First-principles data

We ran r²SCAN on TiCo3 [R-3m] (on the lattice of WCo3) (remark: doubtful) and found that its N(E) within ~0.4 eV of EF is 0.876 states/eV per atom, its near-EF spin polarization is -75.48 % and its highest spin moment of any atom is 1.398 Bohr magnetons.